## EuIrAl4Si2 (space group P4/mmm)
r²SCAN results
modulus of the iridium nuclear quadrupole coupling e²Qq/h: 6.55 MHz
highest-frequency Ir NQR line: 3.28 MHz

## ZnS (space group P3m1), electrons
HSE06 + SOC results
S (600 K, doping 1e+18 cm⁻³): -378 μV/K
S (600 K, doping 1e+19 cm⁻³): -190 μV/K
S (600 K, doping 1e+20 cm⁻³): -60 μV/K

## rhombohedral GaTe (space group #166)
HSE06 + SOC results
a-axis Seebeck coefficient αa (undoped, T = 300 K): -586 μV/K
intrinsic Seebeck coefficient along the c axis at 300 K: 499 μV/K

## Ba2GeTe2S2 (space group P21/m), holes
HSE06 + SOC results
S (300 K, doping 1e+21 cm⁻³): 19 μV/K

## tetragonal CoCuGa2 (space group #123)
r²SCAN + SOC results
magnetic anisotropy constant K: 0.022 MJ/m³
magnetic anisotropy energy (MAE): 0.0067 meV per magnetic atom

## monoclinic Se2S (space group #4)
HSE06 + SOC results
σ/τ in the direction of maximum conductivity at zero doping and T = 900 K: 3.2e-05 ×10¹⁸ per Ω m s
σ/τ (no doping, second principal direction, T = 900 K): 1.5e-05 ×10¹⁸ per Ω m s
undoped σ/τ along the least conducting axis at 900 K: 9.9e-06 ×10¹⁸ per Ω m s

## FeRu3Si2 (space group P4/mmm)
r²SCAN + SOC results
local orbital moment on Fe for spin quantisation along the c axis: 0.057 μ_B
orbital contribution to the Fe magnetic moment with spins oriented along the a axis: 0.056 μ_B

## tetragonal MgIrSn (space group #129)
r²SCAN results
modulus of the iridium nuclear quadrupole coupling e²Qq/h: 38.3 MHz
highest-frequency Ir NQR line: 19.2 MHz

## CrMn5Co6 (space group Immm)
r²SCAN + SOC results
magnetic anisotropy constant K: 0.069 MJ/m³
magnetic anisotropy energy (MAE): 0.0051 meV per magnetic atom
magnetic anisotropy field HK: 0.093 T
magnetic hardness parameter √(K/(μ₀M_s²)): 0.16
theoretical maximum energy product: 132 kJ/m³

## BaGeO3 (space group P212121)
r²SCAN results
linear thermal expansion coefficient αa at 300 K: 14.5 ×10⁻⁶ K⁻¹
thermal expansion coefficient along the b axis at 300 K: 14.6 ×10⁻⁶ K⁻¹
coefficient of thermal expansion (CTE) in the c direction at 300 K: 11.1 ×10⁻⁶ K⁻¹

## orthorhombic MgAlON (space group #29), neutral V_Al defect, under aluminum-rich conditions
r²SCAN results
E_f (unrelaxed): 10.71 eV

## Au4Al (space group I4/m)
r²SCAN results
modulus of the aluminum nuclear quadrupole coupling e²Qq/h: 0.144 MHz
highest-frequency Al NQR line: 0.043 MHz

## Mn2Pd8Zn (space group C2/m)
r²SCAN + SOC results
μ_orb of Mn (spins ∥ b): 0.018 μ_B
Mn orbital moment for magnetization along [104]: 0.016 μ_B

## tetragonal Ca4GeP4 (space group #137), Ca_Ge defect
HSE06 results
(2+/0) CTL above the VBM: 0.34 eV
(2+/0) CTL below the CBM: 0.46 eV
(0/2−) CTL above the VBM: 0.52 eV
(0/2−) CTL below the CBM: 0.28 eV

## MgAs4(100) grown on BiAlO3(11-20)
r²SCAN+rVV10 results
minimum distance across the interface d_min: 1.78 Å

## a-Al2HfO5, N_i defect
HSE06 results
remark: this method missed its lab check; a learned potential made the glass
standard deviation over sites of the vertical charge transition level above the VBM, charge -2 to -1: 0.36 eV